Crystal & Case & Method & m(In) within the atomic spheres at t = 18.98 fs [μB] & m(In) within the atomic spheres at t = 37.04 fs [μB] & m(In) within the atomic spheres at t = 57.46 fs [μB] & m(In) within the atomic spheres at t = 79.76 fs [μB] & m(In) within the atomic spheres at t = 103.83 fs [μB] & m(In) within the atomic spheres at t = 133.05 fs [μB] \\
\hline
uncovered InP(110) substrate & recoil ejection of In from the surface, kick 25° from the outward normal at a random open azimuth to the In atom, which has 3 In-P bonds to the surface and lies 0.64 Å below the highest atom, 1.47 nm² cell at 0 K, one trajectory after a recoil of 6.631 eV & r²SCAN molecular dynamics & 0.00 & 0.00 & 0.13 & 0.05 & 0.02 & 0.01 \\